Calculated properties

1. fluorinated α-Al2O3(0001), with 15.3 F per nm², ligand transfer F* + HI → I* + HF, which hands I to a top Al atom (originally bonded to 3 O and 3 F), 1.37 nm² cell: r²SCAN+rVV10 length of the new I-Al bond in the product 2.59 Å